Simulation summary

trigonal Ge$_{3}$S$_{2}$Se in No. 164 by DFT (PBE) → bulk modulus B 61 GPa